Calculated properties

Calculations on La at the Hf position complexed with F at the O position (La_Hf–F_O) in orthorhombic HfO2 in Pca2_1, #29 with DFT-HSE06 (remark: the host may rearrange around F_O–La_Hf(+2); shallow levels aren't counted) yield a highest thermodynamically stable charge state of 2 e. Calculations on the (101) surface of Tl6SCl4 in P4/mnc (ending in Cl over Tl) with r2SCAN+rVV10 yield a change in distance of the outermost Cl atoms from the slab midplane on relaxation of -0.26 angstrom. With r2SCAN with HSE06 band edges, we obtain for Ni at the Mg position (Ni_Mg) in orthorhombic Mg2ZnSeS2 in Cmc2_1, #36 a (+/0) donor level above the valence band of 0.66 eV, a donor ionization energy (+/0) of 3.16 eV, an acceptor ionization energy (0/-) of 2.72 eV and a (0/-) acceptor level below the conduction band of 1.09 eV. With DFT-r2SCAN, we obtain for a (010)-oriented surface of orthorhombic MoCr2C in Cmcm, #63 (C termination above 2 Cr) a change in distance of the outermost C atoms from the slab midplane on relaxation of -0.39 angstrom.